Computed values

PET-OMat-S (machine-learned potential) predicts that LaOsSi3 (I4mm) has a V/N of 18 A^3/atom.
HSE12s+SOC gives NbW2VC4 (Cmm2) a V/N of 10 A^3/atom.
r²SCAN predicts that Rh6CuNiAl4 (I4/mmm) (biaxially strained by -2.25% in the (100) plane) has a V/N of 13 A^3/atom.
HSE gives Zr2NbCo2 (Immm) a V/N of 17 A^3/atom.
MACE-MPA-0 (machine-learned potential) predicts that YAg2GaS4 (I-4) has a V/N of 25 A^3/atom.
AM05 gives W3VC2N2 (R-3m) a V/N of 10 A^3/atom.
N12 predicts that La3YRh4 (Cm) has a V/N of 22 A^3/atom.
AM05 predicts that Hf6N2O (P-31m) has a V/N of 15 A^3/atom.